Calculated properties

[PBEsol] Sn3PbO4, Sb replacing Pb (Sb_Pb) in a sheet, substituted fraction x = 1/4 (remark: doubtful): vacuum work function = 2.43 eV